At the r2SCAN+rVV10 with HSE06 band edges level, Bi(0001) on KCl(001) (rock salt structure) shows an electron barrier of 3.14 eV.